- Re3N (P-6m2), (11-20) surface, thickness t = 5.6 Å: rev-vdW-DF2 work function 4.9 eV